Calculated properties

formula; symmetry; case; theory; remark; result; experiment
CdZn2In2O6; R3m; -; PBEsol; doubtful: the gap is so narrow that the bands may be inverted; mh* (harmonic average over directions) 0.404 mₑ; -
Pb2SnTiO6; Fm-3m; -; PBEsol; -; mh* (harmonic average over directions) 0.526 mₑ; -
Bi2FeAlO6; R3; +2% biaxial strain in the (0001) plane; vdW-DF-cx; "not the ground state; doubtful"; mh* (harmonic average over directions) 4.133 mₑ; -
YScGa4N6; Cm; -; PBE; doubtful; mh* (harmonic average over directions) 1.484 mₑ; -
KCdLuH6; P3m1; -; PBEsol; -; mh* (harmonic average over directions) 0.309 mₑ; -
w-BN; -; +2.4% uniaxial strain along [1-100], other dimensions held; PBEsol; -; mh* (harmonic average over directions) 0.690 mₑ; -
GaLu3O6; R3; on the lattice of GaSc3O6; PBEsol; doubtful; mh* (harmonic average over directions) 3.660 mₑ; -
monoclinic WO3; P21/c; -; PBE; doubtful; mh* (harmonic average over directions) 1.633 mₑ; -
TiO2; Fd-3m; -; MS2; doubtful; mh* (harmonic average over directions) 1.379 mₑ; TiO2 (anatase, I41/amd): hole mass 0.8 m_e
SnSSe; -; 2D sheet; PBEsol; -; mh* (harmonic average over directions) 0.341 mₑ; -
In2Te5; I4/m; -; PBEsol; -; "mh* (harmonic average over directions) 0.291 mₑ; Voigt–Reuss–Hill shear modulus 15.26 GPa; E_Hill 36.37 GPa; C11 42.33 GPa; C12 3.49 GPa"; -
Ba3ZrTiSnO9; Amm2; -; PBE; -; mh* (harmonic average over directions) 1.357 mₑ; -